Calculated properties

At the GGA-PBE level, Fe2PdNiB2 (Fmm2) shows an energy of formation of -0.1 eV per atom.
At the MACE-MPA-0 (machine-learned potential) level, MgSn₂ZnO₄ (#47) shows a volume of 14 Å³ per atom.